Calculated properties

compound  case  method  remark  nuclear quadrupole interaction constant C_Q(¹¹⁵In) [MHz]  electric-field-gradient (EFG) asymmetry η
non-crystalline In-Zn oxide of metal composition In:Zn = 5:1  In atom (bonded to 5 O at 2.07 to 2.30 Å), no defects, quench #7  r²SCAN  such values missed their lab check, which had only other elements; a learned potential made the glass  -271  0.43
non-crystalline In-Zn oxide of metal composition In:Zn = 2:1  In atom (bonded to 5 O at 2.08 to 2.23 Å), no defects, quench #8  r²SCAN  such values missed their lab check, which had only other elements; a learned potential made the glass  -153  0.74
amorphous In-Ga-Zn oxide (In:Ga:Zn = 4:1:1)  In atom (bonded to 6 O at 2.13 to 2.53 Å), defect-free, quenched sample 7  r²SCAN  such values missed their lab check, which had only other elements; a learned potential made the glass  169  0.73
non-crystalline In-Ga oxide of metal composition In:Ga = 2:1  In atom (with a share of the trapped electrons; neighbours O at 2.16, 2.19, 2.26, 2.29 and 2.35 Å; nearest metal In at 2.75 Å; 2.08 Å from the defect) at an O vacancy (charge 0; the missing O was bonded to 4 In; nearest metals In at 1.8 Å, In at 2.1 Å, In at 2.3 Å, In at 2.7 Å and Ga at 3.7 Å)  HSE06 on r2SCAN geometries  such values missed their lab check, which had only other elements; a learned potential made the glass  -249  0.34